Within r2SCAN+rVV10, NbS2Cl2 (space group C2/m, monoclinic) (for T = 600 K) is found to have a frequency ω at which the normalized cumulative κL of 100 nm grains reaches 50% of 60 cm-1 and a frequency ω at which the normalized cumulative κL of 100 nm grains reaches 90% of 125 cm-1.
FeRhF6 (space group R-3, rhombohedral) (for T = 300 K) was studied in r2SCAN+U, where its frequency ω at which the normalized cumulative κL of 100 nm grains reaches 50% equals 88 cm-1 and its frequency ω at which the normalized cumulative κL of 100 nm grains reaches 90% equals 212 cm-1.
monoclinic NiP2 (space group C2/c) (at 300 K) was studied in r²SCAN, where its frequency ω at which the normalized cumulative κL of 100 nm grains reaches 50% equals 143 cm-1 and its frequency ω at which the normalized cumulative κL of 100 nm grains reaches 90% equals 237 cm-1.
Within r²SCAN, tantalum(V) oxide (space group Cm, monoclinic) (for T = 600 K) is found to have a frequency ω at which the normalized cumulative κL of 100 nm grains reaches 50% of 62 cm-1 and a frequency ω at which the normalized cumulative κL of 100 nm grains reaches 90% of 566 cm-1.
KCeSiS4 (space group P2_1, monoclinic) (for T = 600 K) was studied in r2SCAN+rVV10, where its frequency ω at which the normalized cumulative κL of 100 nm grains reaches 50% equals 35 cm-1 and its frequency ω at which the normalized cumulative κL of 100 nm grains reaches 90% equals 192 cm-1.
Within r2SCAN+rVV10, Ba3GdInS6 (space group R-3c, rhombohedral) (for T = 600 K) is found to have a frequency ω at which the normalized cumulative κL of 100 nm grains reaches 50% of 44 cm-1 and a frequency ω at which the normalized cumulative κL of 100 nm grains reaches 90% of 143 cm-1.
InWO4 (space group Cmmm) (at 300 K) was studied in r2SCAN+U, where its frequency ω at which the normalized cumulative κL of 100 nm grains reaches 50% equals 116 cm-1 and its frequency ω at which the normalized cumulative κL of 100 nm grains reaches 90% equals 257 cm-1.
silver orthotellurate (space group R-3, rhombohedral) (for T = 300 K) was studied in r²SCAN, where its frequency ω at which the normalized cumulative κL of 100 nm grains reaches 50% equals 93 cm-1 and its frequency ω at which the normalized cumulative κL of 100 nm grains reaches 90% equals 301 cm-1.
Within r²SCAN, Sr3EuRhO6 (space group R-3c, rhombohedral) (for T = 300 K) is found to have a frequency ω at which the normalized cumulative κL of 100 nm grains reaches 50% of 78 cm-1 and a frequency ω at which the normalized cumulative κL of 100 nm grains reaches 90% of 194 cm-1.
Within r²SCAN, Ba2GaNbO6 (space group Fm-3m) (at 600 K) is found to have a frequency ω at which the normalized cumulative κL of 100 nm grains reaches 50% of 95 cm-1 and a frequency ω at which the normalized cumulative κL of 100 nm grains reaches 90% of 333 cm-1.
orthorhombic perovskite SrTcO3 (space group Pnma, orthorhombic) (for T = 600 K) was studied in r²SCAN, where its frequency ω at which the normalized cumulative κL of 100 nm grains reaches 50% equals 148 cm-1 and its frequency ω at which the normalized cumulative κL of 100 nm grains reaches 90% equals 600 cm-1.
Within r²SCAN, AuRhS2 (space group C2/c) (at 600 K) is found to have a frequency ω at which the normalized cumulative κL of 100 nm grains reaches 50% of 108 cm-1 and a frequency ω at which the normalized cumulative κL of 100 nm grains reaches 90% of 191 cm-1.